Simulation summary

When C2 Ta1 Ti3 in #194 is calculated with DFT-PBEsol, the E_f is -0.62 eV per atom. When B2 Mn1 Ta1 in #38 is calculated with DFT-PBEsol, the E_f is -0.61 eV per atom. When Mo1 Re1 S2 Se2 in #187 is calculated with PBE+D3(BJ), the E_f is -0.56 eV per atom. When ordered Sn0.5Ge0.5S in #1 is calculated with PET-OMat-S (machine-learned potential) (remark: doubtful: it includes the strain energy of another functional's geometry), the E_f is -0.35 eV per atom. We ran DFT (LDA) on Ag1 La1 Zn1 in #187 (remark: doubtful: it includes the strain energy of another functional's geometry) and found that its E_f is -0.28 eV per atom. We ran DFT-PBE on ordered SnS0.4Se0.2Te0.4 in #107 and found that its E_f is -0.32 eV per atom. We ran DFT-PBEsol on I2 Li4 O1 in #139 and found that its E_f is -1.59 eV per atom. When As2 Cd2 Sr1 in #164 is calculated with SevenNet-0 (machine-learned potential), the E_f is -0.64 eV per atom. We ran PET-OMat-S (machine-learned potential) on Ni1 Pt1 Sn2 in #164 and found that its E_f is -0.44 eV per atom. When Al6 Co1 Ru3 in #156 is calculated with DFT-PBE (remark: doubtful: it includes the strain energy of another functional's geometry), the E_f is -0.42 eV per atom. When H6 Li1 Sr1 Ti1 in #216 is calculated with DFT-PBEsol, the E_f is -0.20 eV per atom. When Al1 B1 N1 Sb1 in #160 is calculated with PET-MAD-S 1.6 (machine-learned potential), the E_f is 0.06 eV per atom.